Calculated properties

clean TiN (100) facet, reaction MoO2Cl2 → MoO2Cl* + Cl* at a full inhibitor layer of isopropanol (bound by iPrOH → C3H7O* + ½ H2; 5.0 per nm²), 1.78 nm² cell; r²SCAN+rVV10; reacting Mo-Cl distance at the transition state: 3.84 Å; reacting Mo-Ti distance at the transition state: 3.67 Å; reacting Cl-Ti distance at the transition state: 2.32 Å
Cu(111) (clean surface), hydridodimethylaluminium adsorbed on a full inhibitor layer of aniline (bound by aniline → C6H6N* + ½ H2; 5.4 per nm²), 1.48 nm² cell; r²SCAN+rVV10 (remark: not checked against measurements); molecular adsorption energy (negative if bound): -0.43 eV
amorphous SiO2 with 4.1 OH per nm², RuO4 adsorbed on a full inhibitor layer of (dimethylamino)dimethyl(octyl)silane (bound by SiMe2(nOct)(NMe2) + H* → SiC10H23* + C2H7N; 2.8 per nm²), 1.45 nm² cell; rev-vdW-DF2//r²SCAN+rVV10 (remark: not checked against measurements; one patch of a glass that a learned potential made; the slab has a lower form); molecular adsorption energy (negative if bound): -0.48 eV
aminated monoclinic HfO2(001), with 3.8 bridging NH2 and 3.8 bridging OH per nm², reaction O-H* + HfCl4 → O-HfCl3* + HCl, 1.06 nm² cell; rev-vdW-DF2//r²SCAN+rVV10 (remark: not checked against measurements; the slab has a lower form); reaction energy (from the separated reactants to the adsorbed products): -1.83 eV; reaction energy (from the separated reactants to the separated products): -1.33 eV; desorption energy of the gaseous product: 0.50 eV
Ru(0001) (clean surface), reaction [C6H6N]* + Al(iBu)3 → iBu* + [C6H6N]Al(iBu)2* (Al(iBu)3 = triisobutylaluminium) at a full inhibitor layer of aniline (bound by aniline → C6H6N* + ½ H2; 1.9 per nm²), 1.57 nm² cell; r²SCAN+rVV10 (remark: an unconfirmed saddle); Bader charge of the reacting Ru atom at the transition state: 0.09 e; Bader charge of the reacting N atom at the transition state: -1.39 e; Bader charge of the reacting Al atom at the transition state: 2.38 e; Bader charge of the reacting C atom at the transition state: -0.50 e
W(110) (clean surface), reaction C2H5S* → C2H5* + S* at a full inhibitor layer of diethyl disulfide (bound by Et2S2 → 2 C2H5S*; 2.7 per nm²), 1.48 nm² cell; r²SCAN+rVV10 (remark: this method missed its lab check on layers' densities and losses; the products may lie far above their lowest places); reaction energy (to the adsorbed products): -0.80 eV